Holes in MgB2C2 [Cmce] was studied in HSE06 + SOC, where its Seebeck coefficient at 600 K (doping 1e+18 per cm³) equals 713 μV/K, its Seebeck coefficient at 600 K (doping 1e+19 per cm³) equals 515 μV/K, its Seebeck coefficient at 600 K (doping 1e+20 per cm³) equals 318 μV/K and its Seebeck coefficient at 600 K (doping 1e+21 per cm³) equals 128 μV/K.
γ-Cl₂Pd (at 300 K) was studied in r²SCAN+rVV10, where its median free path (heat carriers) equals 18 nm, its median speed (heat carriers) equals 1.9 km/s and its median lifetime (heat carriers) equals 7.6 ps.